DFT results

## CoP2O7 (P2_1)
r2SCAN+U results
theoretical change in the smallest direct energy gap per unit volumetric strain: -0.91 eV
d ln M/d ln V: 1.48
bulk modulus under hydrostatic loading: 76.0 GPa